Calculated properties

Calculations on the complex formed by Si replacing Y and interstitial H in cubic Y2O3 (charge +1, spin 1/2, on the Y site with 6 O at a mean 2.28 Å, about C1 symmetry, nucleus: Y with 6 O at 2.22 to 2.34 Å, 3.57 Å from the atom with the most spin) with r2SCAN on HSE06 geometries (remark: this charge is never the stable one; the isotropic part lacks core polarization) yield an isotropic hyperfine constant a of yttrium-89 of -8.63 MHz and a ⁸⁹Y uniaxial hyperfine constant (A∥ − a_iso)/2 of -0.65 MHz.

With DD-PBE0 on HSE06 geometries, we obtain for the complex formed by La replacing Zr and Y replacing Zr in monoclinic ZrO2 (charge -1, spin 1/2, about C1 symmetry, nucleus: Y with 7 O at 2.16 to 2.48 Å, part of the defect, 2.17 Å from the atom with the most spin) (remark: this charge is never the stable one; the isotropic part lacks core polarization) an isotropic hyperfine constant a of yttrium-89 of 7.54 MHz and a ⁸⁹Y uniaxial hyperfine constant (A∥ − a_iso)/2 of -0.51 MHz.